formula & system & method & remark & core-level O 1s binding-energy shift (relative to its element's mean in the defect-free film) [eV] \\
\hline
In-Ga-Zn oxide (amorphous, 2:3:1 metal atomic ratio) & O atom (neighbours Ga at 1.83 Å (which has 4 O), Ga at 1.85 Å (4 O), In at 2.27 Å (6 O); H at 2.21 Å; 2.22 Å from the defect) at interstitial H (charge -1; as H on metal; nearest metals Ga at 1.5 Å, Ga at 2.5 Å, Ga at 2.7 Å, In at 2.9 Å and In at 3.2 Å) & LAK ΔSCF on r²SCAN geometries & not checked against measurements; a learned potential made the glass; usually not the lowest form at this charge; without the cell's charged background, about 0.2 eV higher per unit of positive charge & -0.10 \\